r2SCAN+rVV10 gives silicon magnesium oxynitride glass (Mg/(Si+Mg) = 0.28, N/(N+O) = 0.4) (remark: a learned potential made the glass) an ion-clamped dielectric constant of 3.08 and a static dielectric constant ε0 of 8.03. r2SCAN+rVV10 gives amorphous Zr62Hf38 oxynitride with 38% N (remark: a learned potential made the glass) an isochoric specific heat capacity from harmonic phonons at 100 K of 0.138 J/g·K, an isochoric specific heat capacity from harmonic phonons at 150 K of 0.210 J/g·K, an isochoric specific heat capacity from harmonic phonons at 200 K of 0.266 J/g·K, an isochoric specific heat capacity from harmonic phonons at 250 K of 0.308 J/g·K, an isochoric specific heat capacity from harmonic phonons at 300 K of 0.338 J/g·K and an isochoric specific heat capacity from harmonic phonons at 400 K of 0.377 J/g·K.